Calculated properties

Task: estimate the HSE06 result for the (100) intermetallic RhCo₂Pt surface (I-4m2, #119) (thickness t = 3.7 Å).
Answer: work function Φ 4.5 eV

Q: What does HISS give for the (100) Sc₅GeTe₅ surface (C2/m, #12) (thickness t = 18.1 Å)?
A: The work function Φ is 3.8 eV.

Task: estimate the r²SCAN result for the (100) intermetallic Fe₄Co₃Pd surface (I4/mmm, #139) (thickness t = 7.7 Å).
Answer: work function Φ 4.8 eV

Q: What does HSE06 give for the (101) surface of Pd2AgCu3 (P4/mmm) (8.5 Å film)?
A: The work function Φ is 4.4 eV.

Task: estimate the LDA result for a sheet of NiI3 (R-3) (2 layers).
Answer: work function Φ 5.6 eV

Task: estimate the r2SCAN+D3(BJ)-ATM result for the (11-20) intermetallic Sc₂CuGa₃ surface (P3m1, #156) (thickness t = 10.5 Å).
Answer: work function Φ 4.3 eV

Task: estimate the vdW-DF-cx result for the (11-20) surface of YInSn (P3m1) (6.9 Å film).
Answer: work function Φ 4.0 eV

Task: estimate the PBEsol result for the (10-10) intermetallic Hf₃RhPd₂Al₃ surface (P-62m, #189) (thickness t = 6.2 Å).
Answer: work function Φ 3.8 eV

Q: What does BLYP give for the (110) Ir₃Se₂Te₄ surface (C2/m, #12) (thickness t = 7.7 Å)?
A: The work function Φ is 4.6 eV.

Q: What does vdW-DF-cx give for a (100) film of strontium palladium silicide SrPd₂Si₂ (thickness ~8 Å, Pt replacing the outermost Pd atoms)?
A: The work function Φ is 3.6 eV.

Q: What does HISS give for the (001) face of scandium zinc nitride Sc₂ZnN (Cmcm, #63) (thickness t = 8.8 Å)?
A: The work function Φ is 3.4 eV.

Q: What does HSE06 give for the (110) intermetallic GdCu₂In surface (Fm-3m, #225) (thickness t = 7.0 Å)?
A: The work function Φ is 3.5 eV.

Q: What does rVV10 give for a sheet of Sc2Sb2Se3Te3 (Cm) (3 layers) (remark: doubtful)?
A: The work function Φ is 4.2 eV.

Q: What does HSEsol give for the (110) intermetallic MgLa₂ surface (P4/mmm, #123) (thickness t = 5.3 Å)?
A: The work function Φ is 3.1 eV.

Task: estimate the r²SCAN result for the (100) intermetallic Pt₂Cu surface (Cmcm, #63) (thickness t = 3.8 Å).
Answer: work function Φ 5.2 eV

Task: estimate the r²SCAN result for neutral antisite Mn on the Te sublattice (Mn_Te) (next to 2 Mn and 1 Ti) in a sheet of titanium manganese telluride Ti₂MnTe₆ (supercell size: 27 atoms) (remark: doubtful: a label or description may not fit the structure that was computed).
Answer: work function Φ 4.6 eV